compound, symmetry, method, calculated bandgap energy [eV]
Cs2Ca2AsBi, "P4mm, tetragonal", hybrid DFT (HSE06), 1.73
Al3CuN2S2, "P-4m2, tetragonal", mTASK, 1.78